DFT results

We ran r2SCAN meta-GGA on a TlGa₅O₆H₆F₁₂(001) slab (P1̄) and found that its surface energy γ is 0.66 J m⁻².

We ran r2SCAN meta-GGA on an InSc₃Cu₄Ba₆O₁₀Se₄(001) slab (Amm2) and found that its surface energy γ is 1.13 J m⁻².

We ran r2SCAN+rVV10 on an Os₂Pr(110) slab (Ama2) and found that its surface energy γ is 2.07 J m⁻².

We ran r2SCAN+rVV10 on a SnCd₁₄Te₁₆(110) slab (I4̄2m) and found that its surface energy γ is 0.36 J m⁻².

We ran r2SCAN+rVV10 on an Al₂CdSiP₄(210) slab (Pmn2₁) and found that its surface energy γ is 0.96 J m⁻².

When the (101) surface of Al4SiC4 (Pnnm) is calculated with r2SCAN meta-GGA, the surface energy γ is 1.90 J m⁻².

When a Sn₇Nb₁₂Ta₁₂C₁₂(0001) slab (P6̄m2) is calculated with r2SCAN meta-GGA, the surface energy γ is 0.34 J m⁻².

When the (20-21) surface of NiPd2Te2 (P321) (no spin) is calculated with r2SCAN meta-GGA, the surface energy γ is 0.66 J m⁻².

When a W₄TaGeB₂(211) slab (I4/mcm) is calculated with r2SCAN meta-GGA, the surface energy γ is 2.70 J m⁻².

When a NaRb₂(202̄1) slab (P6₃/mmc) is calculated with r2SCAN+rVV10, the surface energy γ is 0.09 J m⁻².

We ran r2SCAN meta-GGA on a Nb₂TiB₄(101) slab (Immm) and found that its surface energy γ is 3.25 J m⁻².

We ran r2SCAN meta-GGA on a GeAs(301) slab (I4mm) and found that its surface energy γ is 0.35 J m⁻².

When a Ta₂KRbTe₂O₁₂(0001) slab (P312) is calculated with r2SCAN meta-GGA (remark: may be polar), the surface energy γ is 0.85 J m⁻².

When the (310) surface of Ge2MoO6 (Pbcn) is calculated with r2SCAN+U, the surface energy γ is 1.17 J m⁻².

We ran r2SCAN meta-GGA on a ZnCu₂Ir(104) slab (P4/nmm) and found that its surface energy γ is 1.61 J m⁻².

We ran r2SCAN meta-GGA on a W₂TiB₄(111) slab (P4₂/mmc) and found that its surface energy γ is 2.66 J m⁻².

We ran r2SCAN meta-GGA on a Zr₇La₈SrN₁₆(103) slab (P1) and found that its surface energy γ is 0.89 J m⁻².

We ran r2SCAN meta-GGA on the (100) surface of SrNdScGeO6 (Pc) and found that its surface energy γ is 1.41 J m⁻².

When a Cd₄Pt(211) slab (Im3̄m) is calculated with r2SCAN meta-GGA, the surface energy γ is 0.88 J m⁻².

When a Ta₅N₆(112̄0) slab (P6₃/mcm) is calculated with r2SCAN meta-GGA, the surface energy γ is 2.34 J m⁻².

When the (11-1) surface of AuVO4 (C2/c) is calculated with r2SCAN meta-GGA, the surface energy γ is 0.39 J m⁻².

When an InTaRh₂(111) slab (I4/mmm) is calculated with r2SCAN meta-GGA, the surface energy γ is 2.02 J m⁻².

We ran r2SCAN meta-GGA on a La₂Ca₃Te₂O₁₂(111̄) slab (P2₁/c) (remark: perhaps lowered by a distortion) and found that its surface energy γ is 0.99 J m⁻².

When a Ta₂Zr₆C₇(100) slab (Fm3̄m) is calculated with r2SCAN meta-GGA, the surface energy γ is 1.69 J m⁻².

When an Al₃NbZrSc(112̄0) slab (R3m) is calculated with r2SCAN meta-GGA, the surface energy γ is 1.76 J m⁻².

When a GaCuSrTeO₆(001) slab (P1̄) is calculated with r2SCAN+U, the surface energy γ is 0.31 J m⁻².

We ran r2SCAN meta-GGA on a HfCa₂O₄(010) slab (Pbam) and found that its surface energy γ is 1.33 J m⁻².

When an Al₂Re₁₀W₃V₅(101) slab (I4/mmm) is calculated with r2SCAN meta-GGA, the surface energy γ is 3.49 J m⁻².

When a TaRuSr₂O₆(111̄) slab (P2₁/c) is calculated with r2SCAN meta-GGA, the surface energy γ is 1.47 J m⁻².

We ran r2SCAN meta-GGA on a SnIrPa(111) slab (F4̄3m) (remark: may be polar) and found that its surface energy γ is 1.58 J m⁻².

When a MoPb₁₂KS₁₄(013) slab (P1) is calculated with r2SCAN+rVV10, the surface energy γ is 0.41 J m⁻².

We ran r2SCAN meta-GGA on the (100) surface of HfTa3Si2 (Cmmm) and found that its surface energy γ is 2.68 J m⁻².